First-principles data

crystal & symmetry & theory & result \\
\hline
Sc$_3$Se$_4$ & Cmmm & DFT (r2SCAN) & reflectivity for light of wavelength 450 nm 32 %; reflectivity for light of wavelength 550 nm 28 %; reflectivity for light of wavelength 633 nm 21 %; reflectivity for light of wavelength 650 nm 19 % \\
CuAg$_4$Ga$_4$ & I4/mmm & DFT (r2SCAN) & avg. Bader vol. (Cu) 13.4 Å^3; avg. Bader vol. (Ag) 17.3 Å^3; avg. Bader vol. (Ga) 15.9 Å^3 \\
lutetium carbodiimide & R32 & r²SCAN + spin-orbit coupling & energy separation of the spin-split valence bands 6 meV; conduction-band spin splitting 39 meV \\
Ca$_2$Pd$_3$ZnAl$_4$ & P-4m2 & DFT (r2SCAN) & L* 88; CIELAB a* -3; CIE 1976 b* coordinate 6; CIELAB chroma C* 7 \\
LaIr$_3$ & R-3m & DFT (r2SCAN) & optical absorption per unit volume of a small spherical particle in water between 400 and 700 nm 11 μm²/μm³; optical absorption per unit volume of a small spherical particle in water between 700 and 1350 nm 3.2 μm²/μm³ \\
CrCo$_2$Ir & P4/mmm & DFT (r2SCAN) & N(E$_F$) including spin-orbit coupling 0.69 per eV per atom; SOC-corrected cohesive energy 4.82 eV per atom \\
La$_3$Ga$_4$Al$_4$ & Immm & DFT (r2SCAN) & elastic stiffness C11 102 GPa; elastic stiffness C12 44.0 GPa; elastic stiffness C13 46.0 GPa; elastic stiffness C22 150 GPa; elastic stiffness C23 44.1 GPa; elastic stiffness C33 152 GPa \\
RuO3 & P6322 & hybrid DFT (HSE06) & calculated band gap 0.0 eV \\